Simulation summary

* adsorbed Ni monomer at a type-B step (triangular microfacet) on Al(111): transition-state theory on r2SCAN+rVV10 (remark: this method missed its lab check on barriers; the adatom is metastable, as it's lower once it enters or rearranges the surface; the prefactor is assumed, and may be tenfold off; only a scale, as the barrier is under 3 kT) frequency per pathway of exchange descent at the step edge at 25 °C 1.7e+12 s⁻¹, frequency per pathway of exchange descent at the step edge at 100 °C 2e+12 s⁻¹, frequency per pathway of exchange descent at the step edge at 250 °C 2.3e+12 s⁻¹, frequency per pathway of exchange descent at the step edge at 400 °C 2.5e+12 s⁻¹
* adsorbed In monomer at a type-B step (triangular microfacet) on Pt(111): transition-state theory on PBEsol (remark: the same calculation in r2SCAN+rVV10 missed its lab check on barriers; the prefactor is assumed, and may be tenfold off) frequency per pathway of exchange descent at the step edge at 25 °C 0.014 s⁻¹, frequency per pathway of exchange descent at the step edge at 100 °C 9.2 s⁻¹, frequency per pathway of exchange descent at the step edge at 250 °C 15000 s⁻¹, frequency per pathway of exchange descent at the step edge at 400 °C 890000 s⁻¹
* single Cr adatom at an A step (with a square microfacet) of Ag(111): transition-state theory on r2SCAN+rVV10 (remark: this method missed its lab check on barriers; the prefactor is assumed, and may be tenfold off) frequency per pathway of exchange descent at the step edge at 25 °C 4.1e+06 s⁻¹, frequency per pathway of exchange descent at the step edge at 100 °C 5.4e+07 s⁻¹, frequency per pathway of exchange descent at the step edge at 250 °C 1e+09 s⁻¹, frequency per pathway of exchange descent at the step edge at 400 °C 5.3e+09 s⁻¹